Computed values

[r²SCAN] La₂Co₃Al₉ in Cmcm: electron group velocity at the Fermi surface = 3.07 10⁵ m/s
[r²SCAN+rVV10] Sr₃YO₄ in P2/c: energy width ΔE of the transparent range above the lowest plasmon resonance = 2.93 eV, hyperbolic window width ΔE = 0.00 eV, C* value in CIELAB colour space = 87, lightness in CIE L*a*b* colour space = 50, color coordinate a* = 58, b* (yellowness/blueness) = 66